Computed values

Rh_2 on Si(111):CH$_3$, one CH$_3$ per outermost Si atom, most favorable adsorption geometry found, cluster unreacted with the surface by rev-vdW-DF2 (remark: the same calculation in r2SCAN+rVV10 missed its lab check; may include a change of the surface itself; rests on an intact structure that is metastable against reacting with the surface) → formation energy per metal atom (reference: bulk metal) 3.62 eV, average energy per atom needed to remove all atoms of the cluster from the surface to vacuum as free atoms 2.49 eV